Q: What does rev-vdW-DF2 give for monoclinic IrNb<sub>5</sub> (C2/m)?
A: The D(E) averaged from about 0.2 eV below to about 0.2 eV above E<sub>F</sub> is 0.604 states/eV per atom.

Q: What does AM05 give for hexagonal Ni<sub>2</sub>SbSn (P-6m2)?
A: The D(E) averaged from about 0.2 eV below to about 0.2 eV above E<sub>F</sub> is 0.486 states/eV per atom and the mean magnitude of the group velocity on the Fermi surface is 6.638 10⁵ m/s.

Q: What does PBEsol give for DyZnSi (P-6m2)?
A: The D(E) averaged from about 0.2 eV below to about 0.2 eV above E<sub>F</sub> is 2.604 states/eV per atom, the mean magnitude of the group velocity on the Fermi surface is 1.029 10⁵ m/s, the DOS spin polarization near E<sub>F</sub> is -84.17 % and the largest local spin magnetic moment μ<sub>spin</sub> is 4.775 Bohr magnetons.

Task: estimate the PBEsol result for orthorhombic DyNiRu (Imma) (biaxially strained by -3.6% in the (100) plane, cell otherwise fixed) (remark: doubtful: the cells may be in different spin or electronic states, so their differences needn't come from the stated change).
Answer: D(E) averaged from about 0.2 eV below to about 0.2 eV above E<sub>F</sub> 2.670 states/eV per atom, DOS spin polarization near E<sub>F</sub> -72.65 %, largest local spin magnetic moment μ<sub>spin</sub> 4.722 Bohr magnetons and ΔE vs. the undeformed cell 48.82 meV per atom

Task: estimate the OFR2 result for post-perovskite CaO<sub>3</sub>Rh.
Answer: D(E) averaged from about 0.2 eV below to about 0.2 eV above E<sub>F</sub> 0.331 states/eV per atom, DOS spin polarization near E<sub>F</sub> -81.04 % and largest local spin magnetic moment μ<sub>spin</sub> 0.565 Bohr magnetons

Task: estimate the AM05 result for ScHfFeGe2 (C2/m).
Answer: D(E) averaged from about 0.2 eV below to about 0.2 eV above E<sub>F</sub> 0.685 states/eV per atom

Task: estimate the AM05 result for rhombohedral GaIr<sub>3</sub>Mg<sub>2</sub> (R-3m).
Answer: D(E) averaged from about 0.2 eV below to about 0.2 eV above E<sub>F</sub> 0.934 states/eV per atom

Q: What does r2SCAN+D3(BJ) give for 1T-platinum diselenide (+2.25% (0001) biaxial strain)?
A: The D(E) averaged from about 0.2 eV below to about 0.2 eV above E<sub>F</sub> is 0.228 states/eV per atom, the mean magnitude of the group velocity on the Fermi surface is 3.994 10⁵ m/s, the ΔE vs. the undeformed cell is 11.16 meV per atom and the average in-plane normal stress (+ tensile, − compressive) is 3.870 GPa.

Task: estimate the PBEsol result for hexagonal dinickel germanide (P6<sub>3</sub>/mmc) (uniaxially strained by -0.8% along [11-20]).
Answer: D(E) averaged from about 0.2 eV below to about 0.2 eV above E<sub>F</sub> 0.604 states/eV per atom, ΔE vs. the undeformed cell 0.365 meV per atom and uniaxial stress (+ tensile, − compressive) -1.135 GPa

Task: estimate the PBEsol result for orthorhombic CoFe<sub>3</sub>Ni<sub>4</sub> (Cmm2).
Answer: D(E) averaged from about 0.2 eV below to about 0.2 eV above E<sub>F</sub> 0.844 states/eV per atom, DOS spin polarization near E<sub>F</sub> -57.24 % and largest local spin magnetic moment μ<sub>spin</sub> 2.581 Bohr magnetons

Task: estimate the TASK result for ThSi2-type barium digermanide.
Answer: D(E) averaged from about 0.2 eV below to about 0.2 eV above E<sub>F</sub> 0.328 states/eV per atom

Q: What does r2SCAN+rVV10 give for trigonal CGeSn (P-3m1)?
A: The D(E) averaged from about 0.2 eV below to about 0.2 eV above E<sub>F</sub> is 0.113 states/eV per atom.

Task: estimate the PBEsol result for hexagonal caesium bismuthide (P6<sub>3</sub>/mmc).
Answer: D(E) averaged from about 0.2 eV below to about 0.2 eV above E<sub>F</sub> 0.457 states/eV per atom

Task: estimate the PBEsol result for monoclinic In<sub>3</sub>Pt<sub>7</sub> (C2/m).
Answer: D(E) averaged from about 0.2 eV below to about 0.2 eV above E<sub>F</sub> 0.557 states/eV per atom

Task: estimate the r2SCAN+SOC result for orthorhombic Lu<sub>3</sub>Pb<sub>7</sub> (Cmmm) (remark: doubtful).
Answer: D(E) averaged from about 0.2 eV below to about 0.2 eV above E<sub>F</sub> 0.437 states/eV per atom

Q: What does PBEsol give for rhombohedral CuF<sub>6</sub>Mo (R-3)?
A: The D(E) averaged from about 0.2 eV below to about 0.2 eV above E<sub>F</sub> is 0.758 states/eV per atom, the DOS spin polarization near E<sub>F</sub> is 100 % and the largest local spin magnetic moment μ<sub>spin</sub> is 0.808 Bohr magnetons.

Q: What does optB88-vdW give for Ge3SSe3Te2 (P3m1) (-3.6% biaxial strain in the (0001) plane, other dimensions held)?
A: The D(E) averaged from about 0.2 eV below to about 0.2 eV above E<sub>F</sub> is 0.479 states/eV per atom.

Task: estimate the r2SCAN result for orthorhombic LiMoOP (Pmma) (-1.2% (100) biaxial strain).
Answer: D(E) averaged from about 0.2 eV below to about 0.2 eV above E<sub>F</sub> 0.580 states/eV per atom, ΔE vs. the undeformed cell 2.780 meV per atom and average in-plane normal stress (+ tensile, − compressive) -2.254 GPa

Task: estimate the r2SCAN+SOC result for rhombohedral O<sub>6</sub>ReRhSr<sub>2</sub> (R-3).
Answer: D(E) averaged from about 0.2 eV below to about 0.2 eV above E<sub>F</sub> 0.216 states/eV per atom, largest local spin magnetic moment μ<sub>spin</sub> 1.244 Bohr magnetons and largest absolute orbital contribution to an atom's magnetic moment 0.129 Bohr magnetons

Task: estimate the optPBE-vdW result for orthorhombic Ag<sub>4</sub>Li (Immm).
Answer: D(E) averaged from about 0.2 eV below to about 0.2 eV above E<sub>F</sub> 0.270 states/eV per atom

Task: estimate the PBEsol result for trigonal BaCuO<sub>6</sub>Te (P312).
Answer: D(E) averaged from about 0.2 eV below to about 0.2 eV above E<sub>F</sub> 0.556 states/eV per atom

Task: estimate the LAK result for cubic Re<sub>4</sub>TaTi (F-43m).
Answer: D(E) averaged from about 0.2 eV below to about 0.2 eV above E<sub>F</sub> 1.188 states/eV per atom

Q: What does vdW-DF-cx give for rhombohedral Co<sub>2</sub>GaPtSc<sub>4</sub> (R-3m)?
A: The D(E) averaged from about 0.2 eV below to about 0.2 eV above E<sub>F</sub> is 0.564 states/eV per atom, the DOS spin polarization near E<sub>F</sub> is 3.95 % and the largest local spin magnetic moment μ<sub>spin</sub> is 0.748 Bohr magnetons.

Task: estimate the r2SCAN result for Nb4In3 (I4/mmm).
Answer: D(E) averaged from about 0.2 eV below to about 0.2 eV above E<sub>F</sub> 0.564 states/eV per atom

Q: What does HSE06 give for orthorhombic Co<sub>2</sub>Cu<sub>3</sub>Ni<sub>2</sub> (Imm2) (P = 16 GPa)?
A: The D(E) averaged from about 0.2 eV below to about 0.2 eV above E<sub>F</sub> is 0.331 states/eV per atom, the DOS spin polarization near E<sub>F</sub> is -32.76 % and the largest local spin magnetic moment μ<sub>spin</sub> is 2.162 Bohr magnetons.

Task: estimate the r2SCAN+SOC result for rhombohedral Bi<sub>2</sub>CaHg<sub>2</sub>Na<sub>2</sub> (R-3m).
Answer: D(E) averaged from about 0.2 eV below to about 0.2 eV above E<sub>F</sub> 0.338 states/eV per atom

Task: estimate the PBEsol result for orthorhombic TaTi<sub>5</sub> (Amm2).
Answer: D(E) averaged from about 0.2 eV below to about 0.2 eV above E<sub>F</sub> 1.411 states/eV per atom

Q: What does LDA give for tetragonal Al<sub>3</sub>NiPtRh (P4mm)?
A: The D(E) averaged from about 0.2 eV below to about 0.2 eV above E<sub>F</sub> is 0.368 states/eV per atom.

Q: What does r2SCAN give for RaCrS2 (P4/nmm) (+4.5% biaxial strain in the (001) plane)?
A: The D(E) averaged from about 0.2 eV below to about 0.2 eV above E<sub>F</sub> is 0.254 states/eV per atom, the DOS spin polarization near E<sub>F</sub> is 100 %, the largest local spin magnetic moment μ<sub>spin</sub> is 3.555 Bohr magnetons, the orbital moment of the most magnetic element is -0.023 Bohr magnetons, the ΔE vs. the undeformed cell is 43.16 meV per atom and the average in-plane normal stress (+ tensile, − compressive) is 5.434 GPa.

Task: estimate the AM05+SOC result for tetragonal CoNb<sub>3</sub> (P4/mmm).
Answer: D(E) averaged from about 0.2 eV below to about 0.2 eV above E<sub>F</sub> 0.897 states/eV per atom, largest local spin magnetic moment μ<sub>spin</sub> 1.003 Bohr magnetons and largest absolute orbital contribution to an atom's magnetic moment 0.059 Bohr magnetons

Task: estimate the mBEEF result for orthorhombic Fe<sub>3</sub>Mn<sub>2</sub>Sn<sub>3</sub> (Pmmm).
Answer: D(E) averaged from about 0.2 eV below to about 0.2 eV above E<sub>F</sub> 0.517 states/eV per atom, DOS spin polarization near E<sub>F</sub> -28.87 % and largest local spin magnetic moment μ<sub>spin</sub> 3.424 Bohr magnetons

Task: estimate the r2SCAN result for orthorhombic As<sub>2</sub>TiW (Pmc2<sub>1</sub>).
Answer: D(E) averaged from about 0.2 eV below to about 0.2 eV above E<sub>F</sub> 0.389 states/eV per atom